compound  space group  experimental value  theory  hole mass (harmonic mean over directions) [m_e]
6H-silicon carbide  P6$_{3}$mc  hole mass 1 m_e (6H, single overall value)  PBE+D3(BJ)  0.626